Computed values

1. C8H16CaO9P2 [C2/c, monoclinic]: r2SCAN+rVV10 shifted to the HSE06 gap long-wavelength refractive index 1.64, high-frequency dielectric constant 2.67, refractive index at 589 nm 1.66, zero-frequency electronic birefringence Δn(0) 0.170, Δn at 589 nm 0.192, Abbe no. 35
2. Cs2BaNpF8 [I-4m2, tetragonal]: r2SCAN shifted to the HSE06 gap long-wavelength refractive index 1.51, high-frequency dielectric constant 2.29, refractive index at 589 nm 1.52, zero-frequency electronic birefringence Δn(0) 0.001, Δn at 589 nm 0.001, Abbe no. 82
3. KMnF4·H2O [C2/c, monoclinic]: r2SCAN+U shifted to the HSE06 gap long-wavelength refractive index 1.49, high-frequency dielectric constant 2.23, refractive index at 589 nm 1.51, zero-frequency electronic birefringence Δn(0) 0.073, Δn at 589 nm 0.077, Abbe no. 52
4. RbNa2AgBr4 [Cmcm, orthorhombic]: r2SCAN+rVV10 shifted to the HSE06 gap long-wavelength refractive index 1.75, high-frequency dielectric constant 3.05, refractive index at 589 nm 1.78, zero-frequency electronic birefringence Δn(0) 0.011, Δn at 589 nm 0.013, Abbe no. 30
5. calcium aluminum pentahydride [P2_1/c, monoclinic]: r2SCAN shifted to the HSE06 gap long-wavelength refractive index 1.97, high-frequency dielectric constant 3.87, refractive index at 589 nm 2.03, zero-frequency electronic birefringence Δn(0) 0.044, Δn at 589 nm 0.047, Abbe no. 22
6. C10H16ClN [P21]: r2SCAN+rVV10 shifted to the HSE06 gap long-wavelength refractive index 1.64, high-frequency dielectric constant 2.68, refractive index at 589 nm 1.67, zero-frequency electronic birefringence Δn(0) 0.092, Δn at 589 nm 0.103, Abbe no. 33
7. SrCl6F2 [P-1]: r2SCAN+rVV10 shifted to the HSE06 gap long-wavelength refractive index 1.83, high-frequency dielectric constant 3.35, refractive index at 589 nm 1.93, zero-frequency electronic birefringence Δn(0) 0.447, Δn at 589 nm 0.619, Abbe no. 7.6
8. CoTi3Sn2(PO4)6 [P1, triclinic]: r2SCAN+U shifted to the HSE06 gap long-wavelength refractive index 1.89, high-frequency dielectric constant 3.56, refractive index at 589 nm 1.95, zero-frequency electronic birefringence Δn(0) 0.031, Δn at 589 nm 0.036, Abbe no. 19